Calculated properties

At the LAK on r²SCAN geometries level, an O atom (bonded to 2 Ga and 1 Zn; 2.96 Å from the defect) at an O vacancy (charge 0; the missing O was bonded to 1 In, 1 Ga and 1 Zn; nearest metals In at 1.6 Å, Ga at 1.7 Å, Zn at 2.2 Å, Zn at 3.0 Å and Ga at 3.6 Å) in amorphous InGaZnO$_4$ (remark: such values missed their lab check; a learned potential made the glass) shows a C_Q (e²qQ/h) of ¹⁷O of 4.25 MHz.